GGA-PBEsol gives VO in P-62m a density of states within about 0.2 eV of the Fermi level of 1.044 states/eV per atom, a spin polarisation near the Fermi level of 21.51 % and a largest spin moment on one atom of 0.701 μB.
PBEsol+DMFT predicts that BeMn2O3 in Imm2 (at the lattice parameters of BeZn2O3) has a largest lasting moment of a d shell in the paramagnet of 4.760 μB and a largest instantaneous moment of a d shell of 4.785 μB.
PET-MAD-S 1.6 (machine-learned potential) gives TiRu5Al4 in P4/mmm a formation energy of -0.75 eV per atom.
HISS predicts that GeH3Cl in Cmc21 (at 3 gigapascals) has a calculated smallest direct gap of 6.712 eV.
Stillinger-Weber (force field) predicts that CdZn3Te4 in P-4m2 (-0.8% biaxial strain in the (001) plane) has an energy relative to the unstrained cell of 0.840 meV/atom and a mean in-plane stress, positive in tension of -0.567 GPa.
DD-RSH-CAM gives monoclinic Y2O3 in C2/m (+2.25% uniaxial strain along [100]) a calculated band gap of 7.06 eV. Measurements on unstrained Y2O3 (Ia-3) find a band gap of 5.6 eV (approximate value).
HSE06 gives Zn3HgW2O8 in P1 a highest zone-centre vibration of the computed cell of 932.8 cm⁻¹.
HSE06 gives Hf2GaN in P63/mmc (+1.5% uniaxial strain along [1-100]) an energy relative to the unstrained cell of 2.765 meV/atom and a uniaxial stress, positive in tension of 3.842 GPa.
LDA predicts that PbHfO3 in R3m has a mean electronic relative permittivity of 5.776, a long-wavelength refractive index (mean over directions) of 2.403 and a birefringence (extraordinary less ordinary index) of -0.047.
GGA-PBEsol gives W5Ag in Cmmm a volume of 15.9 Å³ per atom.
PBEsol on HSE06 bands with spin–orbit coupling gives TiPtSi in F-43m ((110) biaxial strain, ε = +3%) a hole mobility at 300 K (normal to the strained plane) of 246.8 cm²/(V s).
GGA-PBEsol predicts that Fe5S4 in I4/m has a longitudinal speed of sound in a polycrystal of 6.411 km/s, a transverse speed of sound in a polycrystal of 3.457 km/s and an elastic Debye temperature of 502.1 K.
HSE06 gives CaAu3Ga2 in Cmmm a calculated band gap of 0.00 eV.
MACE-MPA-0 (machine-learned potential) gives Heusler Co2MnGa (+1.6% strain along the [110] axis, no transverse cell relaxation) a lowest optical phonon at the zone centre (negative if imaginary) of 195.3 cm⁻¹.
r²SCAN predicts that Ga3As2Sb in P3m1 has a volume of 24.8 Å³ per atom.
r²SCAN gives KNaZn2P2 in P-3m1 an electron effective mass of 0.18 electron masses.
GGA-PBEsol predicts that CaCuAgIn in F-43m has an elastic constant C44 of 21.79 GPa, a Poisson's ratio (Hill average) of 0.372, a longitudinal speed of sound in a polycrystal of 3.660 km/s, a transverse speed of sound in a polycrystal of 1.651 km/s and an elastic Debye temperature of 206.4 K.
LAK gives LiIrBi2O6 in R3 (-3.6% (11-20) biaxial strain, out-of-plane dimension fixed) a density of states within about 0.2 eV of the Fermi level of 0.457 states/eV per atom.
r²SCAN predicts that Sc3Pd2Ni in P4/mmm (-3% strain along the [110] axis, no transverse cell relaxation) has a mean distance to the nearest neighbour of 2.734 Å, a shortest distance from Sc to its first shell of neighbours of 2.688 Å and a longest distance from Sc to its first shell of neighbours of 3.417 Å.
PET-MAD-S 1.6 (machine-learned potential) gives BaLa2Cd in P4mm a bulk modulus of 25 GPa.
r2SCAN+D3(BJ) gives Hg3Te2Cl2 in I213 a calculated band gap of 2.16 eV. When it is measured, the band gap is 3.0 eV.
r²SCAN gives Al4PAs3 in Pm a hole mass (harmonic mean over directions) of 0.355 m_e, a shear modulus (Hill average) of 45.56 GPa, a Young's modulus (Hill average) of 114.8 GPa, a Poisson's ratio (Hill average) of 0.260 and a Vickers hardness (empirical estimate) of 6.879 GPa.
HSE06 gives Ba2LuBiO6 in R-3 a calculated band gap of 3.38 eV.
rSCAN predicts that CaAuSi in P-6m2 (on the lattice of SrAuSi) has a calculated band gap of 0.00 eV.